We ran r2SCAN+rVV10 on the reaction SnCl4(g) + H* → SnCl3* + HCl(g) (exchange with a surface group; the two bonds swap partners) at a surface Ge atom on H-covered Ge(001)-2×1 (2.56 nm² cell) and found that its zero-point correction to E_ads before reaction is 0.01 eV and its change in the reaction energy on including ZPE, for separated reactants going to separated products is -0.04 eV. When the reaction O-H* + Ti(NMe2)4 → O-Ti(NMe2)3* + HNMe2 (first ligand exchange) on hydroxylated monoclinic ZrO2(001), with 7.5 bridging OH per nm² (1.07 nm² cell) is calculated with r2SCAN+rVV10 (remark: crowded by its periodic images), the zero-point correction to the adsorption energy of the unreacted molecule is 0.02 eV.